Simulation summary

formula & space group & functional & remark & 44 component of the elastic stiffness tensor in Voigt notation [GPa] & 55 component of the elastic stiffness tensor in Voigt notation [GPa] & 66 component of the elastic stiffness tensor in Voigt notation [GPa] \\
\hline
CuInZrTeSe2 & Cmcm & r²SCAN+rVV10 & elastically unstable & -9.0 & 27.9 & 26.1 \\